DFT results

Crystal	Case	Method	Remark	Result
amorphous Al2O3 with 7.2 OH per nm²	reaction O-H* + WOCl4 → O-WOCl3* + HCl at a full inhibitor layer of aniline (bound by aniline + OH* → C6H6N* + H2O; 4.5 per nm²), 1.11 nm² cell, gas at 10 Pa	transition-state theory on rev-vdW-DF2//r²SCAN+rVV10	not checked against measurements; from a constrained structure, not a true saddle; its electronic state is in doubt; one patch of a glass that a learned potential made; the slab has a lower form; with estimated vibrations	log10 of the rate constant of the reaction from the adsorbed state in s⁻¹ (400 °C) -19.2
hydroxylated monoclinic ZrO2(-111), with 4.5 bridging OH per nm², carrying the product of O-H* + MoO2Br2 → O-MoO2Br* + HBr	reaction MoO2Br* + H2 → (MoO2Br·H2)* (with its H-H bond parted), 1.33 nm² cell, gas at 10 Pa	transition-state theory on ωB97M-V//r²SCAN+rVV10	not checked against measurements; with estimated vibrations	log10 of the rate constant of the reaction from the adsorbed state in s⁻¹ (250 °C) -6.6